Computed values

| Compound | Symmetry | System | Theory | Remark | Result | experiment |
|---|---|---|---|---|---|---|
| RbH (rubidium hydride) | Pm-3m | - | r2SCAN+rVV10 | - | density 3.26 g/cm³; energy above competing phases 20 meV/atom; cohesive energy 1.84 eV/atom | RbH (Fm-3m): density 2.59 g/cm³ (298 K), cohesive energy 82.8 kcal/mol (298 K) |
| zirconium tin carbide MAX phase | - | (0001)-oriented surface | r2SCAN+rVV10 | - | surface energy 2.17 J/m² | - |
| Pb2CdO2I2 | C2/m | - | DD-r2SCANH with spin-orbit coupling | - | computed band gap 3.26 eV | - |
| ScWC2 | R-3m | (10-14)-oriented surface | RPBE | - | barrier to splitting gaseous H2 in RPBE 0.77 eV; transition-state energy for splitting H2 in RPBE 0.77 eV; energy of H2's fragments side by side in RPBE -0.26 eV | - |
| BeGa2O4 | I-42d | - | HSE | - | computed least direct gap 4.76 eV | - |
| ZrVAs | I4/mmm | - | r2SCAN+rVV10 | - | formation energy -0.99 eV per atom | - |
| MoP2 (molybdenum diphosphide) | Cmc21 | (010)-oriented surface | r²SCAN | - | surface energy 1.38 J/m² | - |
| niobium-doped WSe2 with a dopant concentration of 10^19.5 cm⁻³, annealed at 425 °C after growth at 1000 °C, an anion share of 0.3 and a hydrogen partial pressure of 10^−3.5 bar | - | - | HSE06 defect energies with mass action | an upper limit | log10 of the compensating charge per cm³ 12 | - |
| Sr2HfO4 | Pbca | - | r²SCAN | - | density 6.51 g/cm³; energy above competing phases 13 meV/atom; cohesive energy 6.49 eV/atom | - |
| Hf2S (dihafnium sulfide) | P63/mmc | (0001)-oriented surface, alt. termination | r2SCAN+rVV10 | - | surface energy 2.30 J/m² | - |
| Cu3TaTe4 (copper tantalum telluride) | P-43m | (111)-oriented surface | r2SCAN+D4 | may be polar | surface energy 0.71 J/m² | - |
| Si(111) surface with 2/3 ML H and 1/3 ML SH at a strain of −2% | - | - | GGA-PBEsol | - | grafting energy -0.150 eV per site | - |
| Rb2Sn2O3 | I213 | - | HSE | - | computed least direct gap 2.14 eV | - |
| WReB6 | R3m | - | r²SCAN | - | volume 9.1 Å³ per atom | - |
| InAlS3 | C2/m | - | r²SCAN | - | magnetic moment 0.00 μB per atom | - |
| K7NaSc8Cl16F16 | Fmm2 | - | r²SCAN | - | volume 22.1 Å³ per atom | - |
| Ac4Ir16B16H | P1 | no spin | r²SCAN | - | volume 13.2 Å³ per atom | - |
| Ce3Ni4Si4 | Immm | - | r²SCAN | - | density 6.71 g/cm³; energy above competing phases -1 meV/atom; cohesive energy 5.25 eV/atom; states at Fermi level 0.96 per eV per atom | - |
| SiO2: α-quartz with 3 Ge and 1 O added, and 3 Si removed, in charge state −2, structure 1d9fc1 | - | - | Our DFT code (PBEsol) | - | energy from the start -1.23 eV | - |
| CuZn3Po4 | P-43m | (110) surface | r2SCAN+rVV10 | - | surface energy 0.42 J/m² | - |
| TmPtP | P-6m2 | (10-11)-oriented surface | r²SCAN | - | surface energy 1.24 J/m² | - |
| B2 YPd | - | (110)-oriented surface | GGA-PBE | - | surface energy 1.00 J/m² | - |
| Rb2U2O7 | P21/c | - | HSE | - | computed band gap 3.64 eV | - |
| Mo-doped Cu Σ5(310) grain boundary | - | - | VASP (PBEsol) | - | boundary energy 0.359 J/m²; segregation energy -0.846 eV per solute; embrittling potency -0.687 eV per solute; segregation energy of the least bound solute -0.846 eV | - |